First-principles data

Compound, Case, Method, Remark, Result
Cl_Se defect in a free-standing 1T-SnSe2 monolayer, -, dielectric-dependent range-separated hybrid r²SCAN, "a shallow level, mostly set by the cell's size; depends on the cell's size; such values missed their lab check", "charge-state transition level (+/0) referenced to the VBM 1.61 eV; charge-state transition level (+/0) under the CBM 0.75 eV; Fermi-level position of the +1/0 charge-state transition, with the vacuum level as zero -5.44 eV"
clean W(110), "reaction [CH3S]* + Hf(NMe2)4 → NMe2* + [CH3S]Hf(NMe2)3 (Hf(NMe2)4 = tetrakis(dimethylamido)hafnium) at a full inhibitor layer of methanethiol (bound by MeSH → CH3S* + ½ H2; 8.1 per nm²), 1.48 nm² slab cell, gas phase at 10 Pa", transition-state theory on r²SCAN+rVV10, "not checked against measurements; from a constrained structure, not a true saddle; with estimated vibrations", "log10 of the prefactor of the reaction from the adsorbed state in s⁻¹ at 250 °C 8.5; log k (base 10, k in s⁻¹) for the surface reaction from the adsorbed state at 250 °C -43.3"
wurtzite Al0.75Sc0.25N with 8.33% Mg and 8.33% Si on the cation sublattice, "zero stress, one Al28Sc12Si4Mg4N48 special quasirandom structure (SQS), single-domain", LDA, not checked against measurements, "e33 2.52 C m⁻²; e31 -0.77 C m⁻²; e15 -0.31 C m⁻²; effective piezoelectric stress coefficient e31,f of a clamped film -2.29 C m⁻²"
clean m-HfO2(-111), "surface O atom (bonded to 2 Hf, and to C of the adsorbate; level with the adsorbate-free surface's top heavy atom) beside intact adsorbed Mo(CO)6, θ = 0.76 nm⁻²", r²SCAN+rVV10, -, minimum bond distance r_min(O–Hf) 2.11 Å; d_max(O–Hf) 2.26 Å; substrate–adsorbate bond distance d(O–C) 1.33 Å
*BCl3 → *BCl2 + *Cl over Co(0001), -, rev-vdW-DF2, -, "Cl–B distance in the transition state, breaking bond 2.10 Å; transition-state imaginary-mode wavenumber with immobile slab atoms, sign dropped 128 1/cm; net charge on the adsorbate at the saddle point (Bader partitioning) -0.68 e; E_ZPE(TS) − E_ZPE(IS) -0.02 eV"
La-doped polar orthorhombic Hf0.5Zr0.5O2 (Pca2₁) with La on 12.5% of cation sites and charge-compensating vacancies on 3.12% of O sites, "zero stress, single Hf14Zr14La4O62 SQS, single domain, axis 1 ∥ long axis, axis 3 ∥ P (fluorite reference)", r2SCAN, not checked against measurements, elastic stiffness coefficient c11 (Voigt notation) 289 GPa; elastic stiffness coefficient c22 (Voigt notation) 344 GPa; elastic stiffness coefficient c33 (Voigt notation) 360 GPa; elastic stiffness coefficient c23 (Voigt notation) 132 GPa; elastic stiffness coefficient c13 (Voigt notation) 116 GPa; elastic stiffness coefficient c12 (Voigt notation) 113 GPa
α-cristobalite SiO2(101) with 4.9 single silanols per nm², "reaction O-HfBr3* + NH3 → O-HfBr2(NH2)* + HBr (co-reactant's ligand exchange; following O-H* + HfBr4 → O-HfBr3* + HBr; the grafted Hf is bonded to one O and one OH of the surface), 1.63 nm² cell", rev-vdW-DF2//r²SCAN+rVV10, r2SCAN+rVV10 missed its lab check on barriers, "activation energy with respect to the adsorbed reactant 1.75 eV; TS energy vs. separated reactants 0.61 eV; reverse activation barrier measured from the adsorbed final state 0.27 eV; Ea,overall incl. desorption (largest energy increase from any state to a later one) 2.00 eV"
atomic C on N-precovered Rh(111) (4.0 N/nm²), 1.01 nm² surface supercell, RPBE//rev-vdW-DF2, "the same calculation in rev-vdW-DF2 missed its lab check on clean surfaces; the layer rearranges into a higher form than its reference, and a lower one may exist", energy of formation from CH4(g) and H2(g) 2.08 eV; weakening of adsorption relative to the clean surface (positive if weaker) 0.31 eV
otherwise clean GaAs(111)B-2×2, "reaction H* → H(g) (desorption of a radical) at a surface As adatom, a neighbouring As bears nothing, 1.66 nm² cell", r²SCAN+rVV10, the surface rearranged as it relaxed, length of the As-H bond before it breaks 1.53 Å
gaseous SiMe2(SMe)⁻, "singlet, anion of: (methanethiolato)dimethylsilicon", ωB97X-D3(BJ), -, Hirshfeld atomic charge of Si -0.15 e; stockholder (Hirshfeld) charge on each methyl ligand -0.25 e; Hirshfeld charge on the methanethiolato ligand -0.34 e
HfO2/Ge(001), model's only Hf atom bonded to five O in the amorphous HfO2 in a stack, PBEsol on HSE06 geometries, atoms' shifts narrowly missed their lab check; one small model of the interface; the frozen core made Hf's shifts 21% too large in test molecules, hafnium 4f core-level binding-energy shift (initial state) from the average over the amorphous HfO2 interior -0.33 eV
inward diffusion of N at the Al/Ir-terminated IrAl(110) surface, "2.0 N atoms/nm², from its most stable site up to 2.15 Å deep to that 2.15 to 4.3 Å deep", rev-vdW-DF2 + harmonic transition-state theory, not checked against measurements, log10 of the rate coefficient in 1/s at 200 °C 0.4; log10 of the rate coefficient in 1/s at 300 °C 2.6; log10 of the rate coefficient in 1/s at 400 °C 4.2
free-standing (-101) slab of monoclinic (P21/c) Hf0.5Zr0.5O2 with 7 cation layers, "plane-by-plane Hf/Zr ordering, uncovered surfaces", r²SCAN+rVV10, not checked against measurements, "avg. cation Bader charge, cation layer no. 1 from surface, avg. of both faces 2.58 e; avg. cation Bader charge, cation layer no. 2 from surface, avg. of both faces 2.65 e; avg. cation Bader charge, cation layer no. 3 from surface, avg. of both faces 2.66 e; avg. cation Bader charge, cation layer no. 4 from surface, avg. of both faces 2.67 e"
Na + Se system (two neutral atoms in free space), "interaction energy as a fraction of the bare internuclear repulsion, lowest state identified", scalar-relativistic r²SCAN, not checked against measurements, V(r)/[Z₁Z₂e²/(4πε₀r)] at a separation of 1.8 Å 0.000467; V(r)/[Z₁Z₂e²/(4πε₀r)] at a separation of 2 Å -0.000219; V(r)/[Z₁Z₂e²/(4πε₀r)] at a separation of 2.2 Å -0.000738
dissociation of cyclo[CH2CH2CH2CH2CH2CH2]* into cyclo[CH2CH2CH2CH2CH2CH]* and H* on the Si-terminated (112) surface of tetragonal WSi2, -, RPBE//rev-vdW-DF2, "the reactant is unbound in this method, so this means little", transition-state energy relative to the adsorbed reactant 1.56 eV
free-standing (001) slab of tetragonal (P42/nmc) ZrO2 with 6 cation layers, "orientation given for a 3.6 × 3.6 × 5.2 Å bulk cell, each surface carrying 1 adsorbed HF per 26 Å²", r²SCAN+rVV10, "not checked against measurements; the film left that phase as it relaxed, and what it became depends on the search; sensitive to the arrangement of H", unsigned vacuum potential jump ΔV_vac between opposite faces 0.00 eV